compound, functional, remark, electron injection barrier [eV], hole injection barrier [eV]
P-6m2 zirconium monotelluride (10-10)/R-3m cuprous chromite (1-102) contact, r2SCAN+rVV10 with HSE06 band edges, this method failed a lab check: a barrier's change between two metals on one substrate, 2.03, 1.23